First-principles data

Ag3AlGa2S6 (P31m), P31m-type order, 33% pairs of dissimilar atoms / HSE06 / calculated band gap 1.93 eV